According to OFR2, CuNi3Al6 (space group Amm2, No. 38) has a formation energy of -0.41 eV/atom.
According to SCAN+rVV10, a neutral vacancy on the tin sublattice (V_Sn) in Ag6SnSb (space group P4/mmm, No. 123) (32-atom supercell, elemental reference states) (remark: doubtful: it includes the strain energy of another functional's geometry) has a formation energy of 1.15 eV.
According to AM05, a neutral nickel-on-antimony antisite defect (Ni_Sb) (next to 3 Ni and 1 Sb) in Ni3AuSb8 (space group R-3, No. 148) (48-atom supercell, elemental reference states) (remark: doubtful: it includes the strain energy of another functional's geometry) has a formation energy of 2.49 eV.
At the DFT (r2SCAN) level, Cr3Ru(110) surface (space group P4/mmm, No. 123) (8.0 Å thick film) (remark: doubtful) shows a density of states within about 0.2 eV of the Fermi level of 0.874 states/eV per atom, a spin polarisation near the Fermi level of 35.84 % and a largest spin moment on one atom of 3.306 μB.
According to DFT (LDA), carbon substituting for nitrogen (C_N) (next to 3 Ga and 3 Sc) in Sc2GaAl2N5 (space group R-3m, No. 166) (C doping level: 20%) has a computed gap between filled and empty levels of 0.000 eV.
At the SevenNet-l3i5 (machine-learned potential) level, BeCd4Te5 (space group Imm2) shows a lowest optical phonon at the zone centre (negative if imaginary) of 26.95 cm⁻¹.
According to MS1, lutetium substituting for strontium (Lu_Sr) in SrS3 (space group Aea2, No. 41) (Lu doping level: 25%) has a net spin moment of the cell of 1 μB and a largest spin moment on one atom of 0.175 μB.
At the DFT (r2SCAN) level, Y3Co(100) surface (space group Pnma, No. 62) (3.4 Å thick film) shows a surface energy of 1.18 J/m2.
According to MS0, a neutral Co vacancy in Ti5Co (space group P63/mmc) (36-atom cell) (remark: doubtful: the average over energy may be far from the value at the Fermi level itself, and can even change the other way) has a density of states within about 0.4 eV of the Fermi level of 1.198 states/eV per atom.
At the HSE03 level, MgSc6Ir5 (space group C2/m, No. 12) shows a density of states within about 0.4 eV of the Fermi level of 0.300 states/eV per atom.
At the DFT (r2SCAN) level, BaAg5Zn2 (space group Immm) shows a volume of 21.1 Å³/atom.
According to WC, Ga4AlSb5(100) surface (space group I-4, No. 82) (14.5 Å thick film) (remark: doubtful: it includes the strain energy of another functional's geometry) has a surface energy of 0.70 J/m2.
At the hybrid DFT (HSE06) level, silicon substituting for antimony (Si_Sb) (site 3 of 4) in InAl5As2Sb4 (space group P3m1, No. 156) (1 of 12 replaced) shows a computed widest gap near the Fermi level of 0.755 eV and a computed gap between filled and empty levels of 0.000 eV.
At the hybrid DFT (HSE06) level, Hf5In2(100) surface (space group C2/m, No. 12) (12.6 Å thick film) shows a work function of 3.68 eV.
According to DFT (r2SCAN), Nb4ZnSi (space group P4/mcc) has a lattice constant a of 6.225 Å and a lattice constant c of 5.106 Å.
At the SOGGA11 level, a neutral vacancy on the carbon sublattice (V_C) in Ge5Si2C (space group Cm, No. 8) (simulation box of 32 atoms) shows a density of states within about 0.4 eV of the Fermi level of 0.177 states/eV per atom.
According to DFT (r2SCAN), NiPdSe2 (space group Pnnm) has a volume of 17.1 Å³/atom.
At the DD-PBE0 level, ZnGa2SnN4 (space group I-4, No. 82) shows a computed widest gap near the Fermi level of 1.919 eV and a computed gap between filled and empty levels of 1.919 eV.
According to hybrid DFT (HSE06), InGa3AlSb5(010) surface (space group Cm, No. 8) (4.4 Å thick film) has an ionization potential of 5.27 eV.
At the r2SCAN+D3(BJ) level, FeTa2S6 (space group Cm, No. 8) shows a formation energy of -1.03 eV/atom.
According to hybrid DFT (HSE06), Pt3In(0001) surface (space group P63/mmc, No. 194) (6.9 Å thick film) has a computed band gap of 0.00 eV. Measurements on bulk Pt3In (Cu3Au type, Pm-3m) find a band gap of 0 eV (a metal, no gap).
According to DFT (r2SCAN), TiRh4Al5(110) surface (space group P4/mmm, No. 123) (4.2 Å thick film) has a surface energy of 2.04 J/m2.
According to DFT (r2SCAN), Al4P3As(11-20) surface (space group P3m1, No. 156) (3.9 Å thick film) has a surface energy of 0.76 J/m2.
According to DFT (LDA), Pb substituting for In in Mg5ZnIn2 (space group C2/m) (1 in 8) has a density of states within about 0.4 eV of the Fermi level of 0.368 states/eV per atom.
At the hybrid DFT (HSE06) level, YPtAg(010) surface (space group Cmcm, No. 63) (4.8 Å thick film) (remark: doubtful: it includes the strain energy of another functional's geometry) shows a surface energy of 1.52 J/m2.
According to DFT (r2SCAN), a neutral vacancy on the gallium sublattice (V_Ga) (next to 6 Hf and 8 Pd) in HfPd3Ga2 (space group P-3m1, No. 164) (simulation box of 36 atoms) has a mean outward shift of the defect site's first shell of neighbours of -0.121 Å and a largest shift of a host atom of 1.118 Å.
At the mBEEF level, BaAg2Al2 (space group I4/mmm, No. 139) shows a density of states within about 0.2 eV of the Fermi level of 0.538 states/eV per atom.
At the hybrid DFT (HSE06) level, NbNi2(001) surface (space group I4/mmm, No. 139) (3.9 Å thick film) shows a computed band gap of 0.00 eV.
According to hybrid DFT (HSE06), aluminum substituting for silicon (Al_Si) (site 9 of 10) in SnGeSi10 (space group P3m1, No. 156) (1 of 40 replaced) (remark: doubtful) has a substitution energy of 0.48 eV.
According to DFT (r2SCAN), antimony substituting for tellurium (Sb_Te) (3-fold site) in BiTeO4 (space group P1, No. 1) (1 of 8 replaced) has a lattice constant a of 5.623 Å, a lattice constant b of 6.975 Å, a lattice constant c of 9.994 Å, a mean distance from the doped site to its 3 nearest neighbours of 2.002 Å and a change in volume per atom of -0.120 %.
At the hybrid DFT (HSE06) level, the (10-10) surface of Mg3RuPd2Sn3 (space group P-62m) (19.7 Å film) shows a computed band gap of 0.00 eV.
At the hybrid DFT (HSE06) level, In2Ga3Al2P7 (space group R3m, No. 160) shows a lattice constant a of 3.952 Å and a lattice constant c of 67.97 Å.